Simulation summary

crystal, method, remark, result
I41/amd ScPO4(110) on P-1 CaGe2O5(10-1), r²SCAN+rVV10 with HSE06 band edges, -, valence band offset (ScPO4 relative to CaGe2O5) -0.131 eV; conduction band offset (ScPO4 relative to CaGe2O5) 1.91 eV
Fm-3m ZrO2(111)/R-3m SnSb2Te4(0001) heterointerface, r²SCAN+rVV10 with HSE06 band edges, -, valence band offset (ZrO2 relative to SnSb2Te4) -2.60 eV; conduction band offset (ZrO2 relative to SnSb2Te4) 2.18 eV
P-3m1 AgScSe2(0001)/Cmcm Ta3N5(001) heterointerface, r²SCAN+rVV10 with HSE06 band edges, -, valence band offset (AgScSe2 relative to Ta3N5) 0.729 eV; conduction band offset (AgScSe2 relative to Ta3N5) -0.156 eV
"P2_1/m HfSe3(10-1)/Fm-3m Cs2SnCl6(110) heterointerface, coincidence cell 2", r²SCAN+rVV10 with HSE06 band edges, -, valence band offset (HfSe3 relative to Cs2SnCl6) 3.50 eV; conduction band offset (HfSe3 relative to Cs2SnCl6) 0.404 eV
"R-3m Ba2PCl(0001)/P6_3/mmc BaAgSb(11-20) heterointerface, coincidence cell 2", r²SCAN+rVV10 with HSE06 band edges, -, valence band offset (Ba2PCl relative to BaAgSb) -1.32 eV; conduction band offset (Ba2PCl relative to BaAgSb) 0.139 eV
P-3m1 SrMg2Bi2(0001)/P4_2/mnm CoF2(101) heterointerface, r²SCAN+rVV10 with HSE06 band edges, -, valence band offset (SrMg2Bi2 relative to CoF2) 3.41 eV; conduction band offset (SrMg2Bi2 relative to CoF2) -0.995 eV
I-42d AgGaTe2(101)/R-3 CaSnF6(01-12) heterointerface, r²SCAN+rVV10 with HSE06 band edges, -, valence band offset (AgGaTe2 relative to CaSnF6) 5.92 eV; conduction band offset (AgGaTe2 relative to CaSnF6) -0.996 eV
R-3c InF3(01-12)/P-3m1 Mg3Nb6O11(0001) heterointerface, r²SCAN+rVV10 with HSE06 band edges, -, valence band offset (InF3 relative to Mg3Nb6O11) -5.95 eV; conduction band offset (InF3 relative to Mg3Nb6O11) -0.693 eV
P-3m1 Er2O2Se(0001)/Ibam Ba2ZnAs2(110) heterointerface, r²SCAN+rVV10 with HSE06 band edges, 4f levels left out, valence band offset (Er2O2Se relative to Ba2ZnAs2) -1.54 eV; conduction band offset (Er2O2Se relative to Ba2ZnAs2) 0.318 eV
F-43m InP(110)/I-42d SiO2(100) heterointerface, r²SCAN+rVV10 with HSE06 band edges, -, valence band offset (InP relative to SiO2) 3.95 eV; conduction band offset (InP relative to SiO2) -2.49 eV
R3m MoS2(0001)/P-3m1 HfS2(0001) heterointerface, r²SCAN+rVV10 with HSE06 band edges, -, valence band offset (MoS2 relative to HfS2) 1.13 eV; conduction band offset (MoS2 relative to HfS2) 0.690 eV
R-3m NaErS2(0001) on Pmn21 Ag3PSe4(010), r²SCAN+rVV10 with HSE06 band edges, 4f levels left out, valence band offset (NaErS2 relative to Ag3PSe4) 0.913 eV; conduction band offset (NaErS2 relative to Ag3PSe4) 2.72 eV
P6_3/mmc SrAgP(0001)/P6_3/mmc Li3P(10-10) heterointerface, r²SCAN+rVV10 with HSE06 band edges, -, valence band offset (SrAgP relative to Li3P) 1.51 eV; conduction band offset (SrAgP relative to Li3P) 1.16 eV
"P-3m1 CaZn2As2(0001)/F-43m InP(111)A heterointerface, coincidence cell 2", r²SCAN+rVV10 with HSE06 band edges, -, valence band offset (CaZn2As2 relative to InP) 0.781 eV; conduction band offset (CaZn2As2 relative to InP) 0.613 eV
"P6_3/mmc MnTe(0001)/I4/mmm Tb2O2Te(102) heterointerface, coincidence cell 2", r²SCAN+rVV10 with HSE06 band edges, 4f levels left out, valence band offset (MnTe relative to Tb2O2Te) -0.732 eV; conduction band offset (MnTe relative to Tb2O2Te) -1.43 eV
Pm-3m K3AuO(110)/P6_3mc MgTe(11-20) heterointerface, r²SCAN+rVV10 with HSE06 band edges, -, valence band offset (K3AuO relative to MgTe) 1.69 eV; conduction band offset (K3AuO relative to MgTe) -0.0148 eV
Pbcn Rh2S3(100) on I4/mmm Ba2ZnN2(001), r²SCAN+rVV10 with HSE06 band edges, -, valence band offset (Rh2S3 relative to Ba2ZnN2) -0.500 eV; conduction band offset (Rh2S3 relative to Ba2ZnN2) -0.538 eV
Pnma Ca2SiO4(010)/I-42d CuGaS2(101) heterointerface, r²SCAN+rVV10 with HSE06 band edges, -, valence band offset (Ca2SiO4 relative to CuGaS2) -2.92 eV; conduction band offset (Ca2SiO4 relative to CuGaS2) 0.829 eV
Cmc2_1 SrBi2Ta2O9(100)/P-43m Cu3TaSe4(100) heterointerface, r²SCAN+rVV10 with HSE06 band edges, -, valence band offset (SrBi2Ta2O9 relative to Cu3TaSe4) -1.55 eV; conduction band offset (SrBi2Ta2O9 relative to Cu3TaSe4) -0.208 eV
Pnma SrGd2O4(001)/I-43d Sc4C3(110) heterointerface, r²SCAN+rVV10 with HSE06 band edges, 4f levels left out, valence band offset (SrGd2O4 relative to Sc4C3) -3.67 eV; conduction band offset (SrGd2O4 relative to Sc4C3) 0.451 eV
Fm-3m NiO(100)/P2_12_12_1 BaGeO3(001) heterointerface, r²SCAN+rVV10 with HSE06 band edges, -, valence band offset (NiO relative to BaGeO3) 2.38 eV; conduction band offset (NiO relative to BaGeO3) 1.50 eV
I4/mmm Sr2ZnN2(001)/Fd-3m MgAl2O4(100) heterointerface, r²SCAN+rVV10 with HSE06 band edges, -, valence band offset (Sr2ZnN2 relative to MgAl2O4) 3.57 eV; conduction band offset (Sr2ZnN2 relative to MgAl2O4) -2.08 eV
Pmn2_1 Ag3PS4(100)/C2/m CuNbO3(110) heterointerface, r²SCAN+rVV10 with HSE06 band edges, -, valence band offset (Ag3PS4 relative to CuNbO3) 0.248 eV; conduction band offset (Ag3PS4 relative to CuNbO3) 0.303 eV
F-43m GaSb(100)/I4/mmm Sr2TiO4(001) heterointerface, r²SCAN+rVV10 with HSE06 band edges, -, valence band offset (GaSb relative to Sr2TiO4) 3.42 eV; conduction band offset (GaSb relative to Sr2TiO4) 0.503 eV